DFT results

rhombohedral Zr₃Si₃N₈ (space group R3), carbon incorporated on the nitrogen sublattice (C_N) (next to 3 Zr), 1 out of 16 / MACE-MPA-0 (machine-learned potential) / substitution energy 3.34 eV
MgLaNO (space group Pmc21), Au substituting for Mg, 1 in 8 / MACE-MPA-0 (machine-learned potential) / substitution energy 2.11 eV
tetragonal PdNiGe (space group P4/nmm), bismuth incorporated on the nickel sublattice (Bi_Ni), 1 out of 8 / r²SCAN / substitution energy 4.87 eV
D022 NbPd₃, zinc incorporated on the niobium sublattice (Zn_Nb), 1 out of 9 / HSE / substitution energy 0.26 eV
HfPtSi (space group Pnma), Ag substituting for Hf, 1 in 8 / optB88-vdW (remark: doubtful: it includes the strain energy of another functional's geometry) / substitution energy 3.12 eV
TiAl3-type VPd₃, silver incorporated on the palladium sublattice (Ag_Pd) (site 1 of 2), 1 out of 24 / GGA-PBEsol (remark: doubtful) / substitution energy 0.58 eV
Ti3Al (space group P63/mmc), Ir substituting for Al, 1 in 6 / rev-vdW-DF2 (remark: doubtful: it includes the strain energy of another functional's geometry) / substitution energy -0.04 eV
GaAlAsSb (space group P3m1), Se substituting for Sb (next to 4 Ga), 1 in 9 / MACE-MPA-0 (machine-learned potential) / substitution energy -0.53 eV
cubic yttrium hexaboride (YB₆) (space group Pm3̄m), titanium incorporated on the yttrium sublattice (Ti_Y), 1 out of 8 / PET-OMat-S (machine-learned potential) / substitution energy 2.70 eV
tetragonal EuFe₂Si₂ (space group I4/mmm), hafnium incorporated on the europium sublattice (Hf_Eu), 1 out of 5 / PET-OMat-S (machine-learned potential) / substitution energy -0.01 eV
orthorhombic Ag₃PSe₄ (space group Pmn2₁), tellurium incorporated on the phosphorus sublattice (Te_P), 1 out of 4 / MACE-MPA-0 (machine-learned potential) / substitution energy 0.82 eV
rhombohedral AsP₃ (space group R3m), silicon incorporated on the arsenic sublattice (Si_As), 1 out of 16 / HSE06+D3(BJ) (remark: doubtful: it includes the strain energy of another functional's geometry) / substitution energy -0.15 eV
orthorhombic CaAg₂Sn (space group Pmmn), strontium incorporated on the calcium sublattice (Sr_Ca), 1 out of 8 / N12 (remark: doubtful: it includes the strain energy of another functional's geometry) / substitution energy 0.40 eV
trigonal HfZrTi₄N₆ (space group P3m1), carbon incorporated on the nitrogen sublattice (C_N) (site 2 of 6), 1 out of 24 / GGA-PBEsol / substitution energy 1.70 eV
SnGeO4 (space group Cmmm), S substituting for O (next to 2 Ge and 1 Sn), 1 in 16 / DFT-LDA (remark: doubtful: it includes the strain energy of another functional's geometry) / substitution energy 4.19 eV
orthorhombic Cd₄ZnS₄Se (space group Imm2), indium incorporated on the cadmium sublattice (In_Cd) (site 4 of 4), 1 out of 12 / PET-OMAD-S+D3(BJ) (machine-learned potential) / substitution energy 0.46 eV